| crystal | space group | case | method | remark | result |
|---|---|---|---|---|---|
| ScAl | Pm-3m | freestanding 1.19-nm-thick (110)-oriented thin film, 5 atomic layers thick, [001] transport at 300 K, states projected onto atom-centered spheres | r²SCAN | - | G_layer/G_total (ballistic, layer 1 from the top, Al/Sc) 22.6 %; G_layer/G_total (ballistic, layer 2 from the top, Al/Sc) 17.5 %; G_layer/G_total (ballistic, layer 3 from the top, Al/Sc) 19.8 % |
| Cu | Fm-3m | freestanding 1.14-nm-thick (110)-oriented thin film, 9 layers of atoms, upper face decorated with ordered oxygen adatoms (5.5 nm⁻²), J ∥ [1-10], T = 300 K, decomposed by projected weight in spheres around the atoms | r²SCAN | - | relative contribution of adsorbed oxygen to the ballistic conductance 4.6 %; G_layer/G_total (ballistic, layer 1 from the top) 9.3 %; G_layer/G_total (ballistic, layer 2 from the top) 8.9 %; G_layer/G_total (ballistic, layer 3 from the top) 10.2 %; G_layer/G_total (ballistic, layer 4 from the top) 10.7 %; G_layer/G_total (ballistic, layer 5 from the top) 11.9 % |
| OsAl | Pm-3m | freestanding 0.43-nm-thick (111)-oriented thin film, thickness 5 atomic layers, two Al-terminated surfaces, T = 300 K, I ∥ [10-1], resolved by atomic-sphere weights | r²SCAN | magnetic here, unlike the bulk, perhaps spuriously; functionals differ widely on its moments | ballistic conductance projected onto layer 1 from the top (Al), normalised to the total 3.7 %; ballistic conductance projected onto layer 2 from the top (Os), normalised to the total 45.0 %; ballistic conductance projected onto layer 3 from the top (Al), normalised to the total 2.6 % |
| NiSi | Pnma | freestanding 1.28-nm-thick (100)-oriented thin film, atomic layers: 20, termination: Si on Ni (both surfaces), as-cut outer layer spacing: 0.87 Å, adsorbate: H (ordered, top surface, 5.4 atoms/nm²), temperature: 300 K, current direction: [010], projection: atomic spheres | r²SCAN | - | relative contribution of adsorbed hydrogen to the ballistic conductance 0.2 %; ballistic conductance projected onto layer 1 from the top (Si), normalised to the total 2.8 %; ballistic conductance projected onto layer 2 from the top (Ni), normalised to the total 7.3 %; ballistic conductance projected onto layer 3 from the top (Ni), normalised to the total 8.8 %; ballistic conductance projected onto layer 4 from the top (Si), normalised to the total 1.5 %; ballistic conductance projected onto layer 5 from the top (Si), normalised to the total 2.0 % |